First-principles data

| Crystal | Symmetry | Case | Method | Change in volume [%] |
|---|---|---|---|---|
| TaAl2 | No. 180 | at 12 GPa | DFT-PBEsol | -7.355 |
| Cu2FCl | P4/mmm | at 4 GPa | DFT-PBEsol | -4.179 |
| Al2BN3 | No. 186 | at 8 GPa | DFT (r2SCAN) | -3.102 |
| Lu2ScAlO6 | No. 87 | at 16 GPa | DFT (r2SCAN) | -6.891 |